Calculated properties

| Crystal | Symmetry | System | Functional | Remark | Ballistic conductance ratio G/G_clean (same crystallographic direction) |
|---|---|---|---|---|---|
| Co | P6₃/mmc | freestanding 1.19 nm thick membrane with (0001) surface orientation, made, 6 atomic layers, with 9.6 O atoms/nm² adsorbed in an ordered layer on the top face, 300 K, current along [1-100] | PBEsol | not checked against measurements; for the clean film: a lower magnetic state may have been missed | 0.836 |